Computed values

When gaseous HF (name: hydrogen fluoride) is calculated with binary-encounter-Bethe (BEB) theory on G0W0 levels//ωB97X-D3(BJ) (remark: not checked against measurements), the electron energy E_max at peak ionization cross section is 116 eV.

We ran RPBE//r2SCAN+rVV10 on the reaction Si3H8(g) → Si3H7* + H* (dissociative adsorption; Si3H7 goes to the Ge rest atom and H to the Ge adatom) at an adatom and the nearest rest atom (bare Ge and bare Ge) on clean germanium (111) surface with a 2×2 array of adatoms (lateral cell area of 1.66 nm²) (remark: not checked against measurements) and found that its pre-reaction adsorption energy, negative when bound is 0.28 eV and its reaction energy from separated reactants to product is -0.08 eV.

When Ag/TiN(111) (single adatom, 1 ML NH adsorbed at next-layer N sites) is calculated with transition-state theory on r2SCAN+rVV10 (remark: this method missed its lab check on barriers; an idealized termination; only a scale, as the barrier is under 3 kT), the single-path hopping rate in the most favourable direction at 25 °C is 2.2e+11 s⁻¹, the single-path hopping rate in the most favourable direction at 100 °C is 2.7e+11 s⁻¹, the single-path hopping rate in the most favourable direction at 250 °C is 3.5e+11 s⁻¹ and the single-path hopping rate in the most favourable direction at 400 °C is 4e+11 s⁻¹.

We ran r2SCAN on V_O near the orthorhombic Hf0.5Zr0.5O2(100)/amorphous Al2O3 interface (5.9 Å into the orthorhombic Hf0.5Zr0.5O2 from interface 1, total charge 0, reaction: among the atoms of the O vacancy + H2, a step that breaks Zr-H and Hf-H and forms Hf-H) (remark: one path at one site in one model; a more direct path may be much lower; a doubtful saddle; no saddle lies above both ends; not checked against measurements) and found that its reverse activation energy is 0.84 eV.

We ran PW6B95-D3(BJ)//ωB97X-D3(BJ) on gas-phase ligand exchange between SnH2(CH3)2 and SiH4 to form SnH3(CH3) and SiH3CH3 (remark: not checked against measurements) and found that its enthalpy change of the reaction at 298 K is -17.9 kJ/mol.

We ran harmonic transition-state theory on rev-vdW-DF2 on the reaction Ir(EtCp)(cod)* → Ir(cyclo[C(CHCH3)CHCHCHCH])(cod)* + H* on Ir(111) precovered with 3.7 CO per nm² (1.61 nm² cell, cod: 1,5-cyclooctadiene) (remark: this method missed its lab check on clean surfaces' barriers; may be too fast, as any rise to the separated fragments isn't counted) and found that its log10 kf(200 °C) in s⁻¹ is 7.3, its log10 kf(300 °C) in s⁻¹ is 8.3 and its log10 kf(400 °C) in s⁻¹ is 9.0.

We ran rev-vdW-DF2 on the reaction 5 Ti(N(CH3)2)2Cl2(g) + 13 SiH3CH3(g) → Ti5Si3(s) + 10 CH3NCH2(g) + 10 SiH3Cl(g) + 3 H2(g) + 13 CH4(g) (remark: this method missed its lab check, putting depositions too far uphill) and found that its ΔE_rxn (electronic) is 13.32 eV, its ΔrG at 200 °C, pi = 1 bar for every gas is 1.48 eV, its ΔrG at 300 °C, pi = 1 bar for every gas is -0.73 eV and its ΔrG at 400 °C, pi = 1 bar for every gas is -2.95 eV.

We ran LDA on the polar Pca2₁ phase of HfO2 with 6.25 cat.% Tm and compensating vacancies on 1.56% of O sites (zero stress, one Hf30Tm2O63 SQS supercell, coherent switching path through the t-phase) (remark: the same calculation in r2SCAN+rVV10 missed its lab check; the tetragonal structure is distorted; real films switch at far lower fields) and found that its intrinsic coercive field from the maximum slope of the switching path, forward is 17.3 MV/cm and its Ec,int from the path's maximum slope, backward direction is 13.1 MV/cm.

When N on P's site next to a vacancy of Ga in zinc-blende GaP in F-43m (charge -2, spin 1/2, about C1 symmetry, nucleus: N with 3 Ga at 1.91 Å, part of the defect, 4.11 Å from the atom with the most spin) is calculated with r2SCAN on HSE06 geometries (remark: in a test radical the isotropic part was over 25% off the all-electron value), the isotropic ¹⁴N hfcc is 0.04 MHz and the ¹⁴N dipolar HFCC A_dip (A∥ = A_iso + 2A_dip) is 0.16 MHz.

We ran ωB97M-V/C-PCM//B3LYP-D4 on the aqueous cleavage of the Ge-O bond of Ge(GeH3)2(OH)-OGeH3 (a cluster model of germanium's native oxide) by F⁻ (1 M etchant, 3 more waters treated explicitly, associative channel) (remark: this method missed its lab check; the change with temperature is unreliable) and found that its log10 of the Eyring rate constant per bond (s⁻¹) at 80 °C and 1 M etchant is 2.4.

We ran ωB97M-V/C-PCM//B3LYP-D4 on the aqueous cleavage of the Si-Si bond of SiH3-SiH3 (a cluster model of silicon) by water (4 further explicit waters, in pure water, associative path) (remark: this method missed its lab check; the change with temperature is unreliable) and found that its log10 of the Eyring rate constant per bond (s⁻¹) in pure water at 80 °C is -9.2 and its log10 of the Eyring rate constant per bond (s⁻¹) in pure water at 160 °C is -6.6.

We ran RPBE on r2SCAN+rVV10 geometries on (0001)-oriented wurtzite ZnO between short-circuited (110)-oriented MoSi2 electrodes (8 cation-layer film, strained tetragonal MoSi2 commensurate with the film, abrupt interfaces, one polarization domain) (remark: the same calculation in HSE06 missed its lab check; the electrode is strained by up to 5.6%; carriers spilled into the film in r2SCAN+rVV10, so barriers and fields reflect a pinned band edge, not the interface) and found that its φBn at the interface where P points from the electrode into the film is -0.75 eV, its EC − EF at the interface that the polarisation points towards is 0.03 eV, its hole injection barrier at the electrode from which the polarization points away is 1.66 eV and its φBp at the interface where P points from the film into the electrode is 0.88 eV.

We ran RPBE//rev-vdW-DF2 on the Langmuir–Hinshelwood step Al(CH3)3Cl* + WO2Cl* → Al(CH3)2Cl* + WO2(CH3)Cl* on W(110) (remark: a bond is so stretched that an adsorbate may be little more than its pieces; only an estimate, as no saddle converged) and found that its ΔE‡ from the separately adsorbed reactants is 1.41 eV.

We ran binary-encounter-Bethe (BEB) theory on G0W0 levels//ωB97X-D3(BJ) on gaseous RuO3F2 (name: difluorotrioxoruthenium) (remark: not checked against measurements; spin-contaminated) and found that its electron-impact ionization rate constant (Maxwellian EEDF, Te = 2 eV) is 4.5e-17 m³/s, its electron-impact ionization rate constant (Maxwellian EEDF, Te = 3 eV) is 6.7e-16 m³/s, its electron-impact ionization rate constant (Maxwellian EEDF, Te = 5 eV) is 6.9e-15 m³/s and its electron-impact ionization rate constant (Maxwellian EEDF, Te = 10 eV) is 5e-14 m³/s.

We ran r2SCAN+rVV10 on HCOOH adsorption on chlorinated monoclinic HfO2(-111) bearing 2.3 μ1-Cl and 6.9 μ2-Cl per nm² (adsorbed as the whole molecule, 0.76 per square nanometre) and found that its slab deformation energy is 0.73 eV, its distortion energy of the adsorbate, E_dist,ads is 0.13 eV, its adsorbate-surface interaction energy E_int at the adsorbed geometry is -1.37 eV, its E_ads,nl (nonlocal dispersion part of the adsorption energy) is -0.24 eV, its ZPE change on adsorption is 0.06 eV and its highest harmonic wavenumber of the adsorbate is 3121 cm-1.

We ran HSE06 on r2SCAN geometries on an additional ruthenium atom in the amorphous MgAl2O4 matrix (energetically preferred site of each cell, arithmetic mean over cells) (remark: not checked against measurements; a learned potential made the glass) and found that its (+4/+3) charge transition level above the VBM is 0.86 eV, its (+3/+2) charge transition level above the VBM is 1.94 eV, its (+2/+1) charge transition level above the VBM is 2.88 eV, its (+1/0) charge transition level above the VBM is 3.22 eV and its (0/−1) charge transition level above the VBM is 4.62 eV.